{"compound": "orthorhombic Mg2Zn2TeSe3", "space_group": "Fmm2", "system": "biaxial ε∥ = +1.5%, (001) plane", "method": "PBE+D3(BJ)", "theoretical band gap [eV]": 1.63}
{"compound": "trigonal SnSi2Ge3", "space_group": "P3m1", "method": "PBE+SOC", "theoretical band gap [eV]": 0.00}